Compound, Case, Functional, Remark, d_min(Cl_ads-Hf_surf) [Å], d_min(Zr_ads-O_surf) [Å], Largest change in d(Zr–Cl) from the free to the adsorbed molecule [Å]
ZrCl4 adsorbed at the bare (001) face of monoclinic HfO2, "undissociated, 0.95 molecules/nm²", r²SCAN+rVV10, "partly dissociated, with a bond stretched by over 18%; the surface is metastable, as it has a lower form; a bond of the surface opens", 2.55, 2.00, 0.435